crystal & system & method & remark & result \\
\hline
[Zn(NH3)(OH)(H2O)3]+ in aqueous media & trigonal-bipyramidal geometry, singlet state & B3LYP-D4/C-PCM with no outer waters & - & O–H bond length for the most positively charged H 0.971 angstrom; vibrational zero-point energy 322.0 kJ/mol; CN_Zn 5 \\
aqueous [CeBr(H2O)8]²⁺ & tricapped trigonal prismatic, doublet & B3LYP-D4/C-PCM with no outer waters & - & O–H bond length for the most positively charged H 0.971 angstrom; vibrational zero-point energy 499.5 kJ/mol; CN_Ce 9 \\
[Ni(C2H6O2)(H2O)4]²⁺ dissolved in water & octahedral, triplet, ligand bound by 2 alcohol OH, protonated at coordinated alcohol O ×2; ligand, in any protonation state: ethylene glycol & B3LYP-D4/C-PCM with no outer waters & - & O–H bond length for the most positively charged H 0.972 angstrom; vibrational zero-point energy 493.1 kJ/mol; CN_Ni 6 \\
[Ru(C2H4NO2)(OH)(H2O)3]+ in aqueous media & octahedral, doublet, ligand bound by 1 amine N and 1 carboxyl O; ligand, in any protonation state: glycinate & B3LYP-D4/C-PCM with no outer waters & - & O–H bond length for the most positively charged H 0.972 angstrom; vibrational zero-point energy 423.4 kJ/mol; CN_Ru 6 \\
[Cu(OH)(H2O)](aq) & linear singlet complex & B3LYP-D4/C-PCM with no outer waters & - & O–H bond length for the most positively charged H 0.973 angstrom; vibrational zero-point energy 96.3 kJ/mol; CN_Cu 2 \\
aqueous [Cd(C5H7O2)(H2O)5]⁺ & pentagonal bipyramidal, singlet, ligand bound by 2 carbonyl O; ligand, in any protonation state: acetylacetonate & B3LYP-D4/C-PCM with no outer waters & - & O–H bond length for the most positively charged H 0.971 angstrom; vibrational zero-point energy 606.9 kJ/mol; CN_Cd 7 \\
[NbO(C2H4NO2)(OH)2(H2O)](aq) & distorted octahedral, singlet, ligand bound by 1 amine N and 1 carboxyl O; ligand, in any protonation state: glycinate & B3LYP-D4/C-PCM with no outer waters & - & O–H bond length for the most positively charged H 0.971 angstrom; vibrational zero-point energy 322.1 kJ/mol; CN_Nb 6 \\
[WOF2(OH)(H2O)2](aq) & distorted octahedral, S = 1/2 & B3LYP-D4/C-PCM with no outer waters & - & O–H bond length for the most positively charged H 0.974 angstrom; vibrational zero-point energy 183.9 kJ/mol; CN_W 6 \\
[Ru(C3H4N2)(OH)(H2O)4]+ in aqueous media & octahedral, singlet, ligand bound by 1 ring N, protonated at ring N; ligand, in any protonation state: imidazole & B3LYP-D4/C-PCM with no outer waters & - & O–H bond length for the most positively charged H 0.971 angstrom; vibrational zero-point energy 488.7 kJ/mol; CN_Ru 6 \\
C2H8NO⁺ cation in water & singlet, protonated at alcohol O and amine N; ligand, in any protonation state: ethanolamine & B3LYP-D4/C-PCM with no outer waters & - & O–H bond length for the most positively charged H 0.969 angstrom; vibrational zero-point energy 294.3 kJ/mol \\
[Ni(C2H4NO2)(H2O)4]+ in aqueous media & octahedral, triplet, ligand bound by 1 O on N and 1 carbonyl O, protonated at amide N; ligand, in any protonation state: acetohydroxamate & B3LYP-D4/C-PCM with no outer waters & a structure keeps a stray imaginary mode & O–H bond length for the most positively charged H 0.971 angstrom; vibrational zero-point energy 436.3 kJ/mol; CN_Ni 6 \\
aqueous [Pt(OH)6]²⁻ ion & octahedrally coordinated, singlet spin state & B3LYP-D4/C-PCM with no outer waters & - & O–H bond length for the most positively charged H 0.970 angstrom; vibrational zero-point energy 207.1 kJ/mol; harmonic ν_s(Pt–L) 545 1/cm; CN_Pt 6 \\
[Mn(OH)3(H2O)]- in aqueous media & distorted tetrahedral, sextet & B3LYP-D4/C-PCM with no outer waters & - & O–H bond length for the most positively charged H 0.971 angstrom; vibrational zero-point energy 151.0 kJ/mol; CN_Mn 4 \\
aqueous [CoCl4(OH)]²⁻ ion & trigonal bipyramidal, quintet & B3LYP-D4/C-PCM with no outer waters & - & O–H bond length for the most positively charged H 0.973 angstrom; vibrational zero-point energy 43.2 kJ/mol; CN_Co 5 \\
aqueous [RuF2(H2O)4]²⁺ & octahedral, triplet & B3LYP-D4/C-PCM with no outer waters & - & O–H bond length for the most positively charged H 0.977 angstrom; vibrational zero-point energy 290.3 kJ/mol; CN_Ru 6 \\
[Bi(OH)3](aq) & three-coordinate pyramidal, singlet & B3LYP-D4/C-PCM with no outer waters & - & O–H bond length for the most positively charged H 0.972 angstrom; vibrational zero-point energy 96.3 kJ/mol; harmonic ν_s(Bi–L) 501 1/cm; CN_Bi 3 \\
aqueous C4H7NO4 & singlet, protonated at amine N and carboxyl O; ligand, in any protonation state: iminodiacetate & B3LYP-D4/C-PCM with no outer waters & - & O–H bond length for the most positively charged H 0.977 angstrom; vibrational zero-point energy 326.2 kJ/mol \\
[Zn(C2H3N)(H2O)5]²⁺ dissolved in water & octahedral, singlet, ligand bound by 1 N; ligand, in any protonation state: acetonitrile & B3LYP-D4/C-PCM with no outer waters & - & O–H bond length for the most positively charged H 0.972 angstrom; vibrational zero-point energy 440.6 kJ/mol; CN_Zn 6 \\
[Ni(C6H5O7)(H2O)3]- in aqueous media & octahedral, triplet, ligand bound by 1 alcohol OH and 2 carboxyl O, protonated at coordinated alcohol O; ligand, in any protonation state: citrate & B3LYP-D4/C-PCM with no outer waters & - & O–H bond length for the most positively charged H 0.971 angstrom; vibrational zero-point energy 502.6 kJ/mol; CN_Ni 6 \\
aqueous [GeCl4(OH)(H2O)]⁻ & octahedral, singlet & B3LYP-D4/C-PCM with no outer waters & - & O–H bond length for the most positively charged H 0.973 angstrom; vibrational zero-point energy 113.3 kJ/mol; CN_Ge 6 \\
[Zn(C3H3NS)(H2O)5]²⁺ dissolved in water & octahedral, singlet, ligand bound by 1 ring N; ligand, in any protonation state: thiazole & B3LYP-D4/C-PCM with no outer waters & - & O–H bond length for the most positively charged H 0.971 angstrom; vibrational zero-point energy 469.1 kJ/mol; CN_Zn 6 \\
[Zn(SO4)(OH)(H2O)4]- in aqueous media & octahedral, singlet, ligand bound by 1 sulfuryl O; ligand, in any protonation state: sulfate & B3LYP-D4/C-PCM with no outer waters & - & O–H bond length for the most positively charged H 0.971 angstrom; vibrational zero-point energy 332.9 kJ/mol; CN_Zn 6 \\
[TiO(OH)3]- in aqueous media & tetrahedral coordination, spin singlet & B3LYP-D4/C-PCM with no outer waters & - & O–H bond length for the most positively charged H 0.968 angstrom; vibrational zero-point energy 104.2 kJ/mol; CN_Ti 4 \\
aqueous [GeF3(OH)3]²⁻ ion & octahedrally coordinated, singlet spin state & B3LYP-D4/C-PCM with no outer waters & - & O–H bond length for the most positively charged H 0.968 angstrom; vibrational zero-point energy 120.3 kJ/mol; CN_Ge 6 \\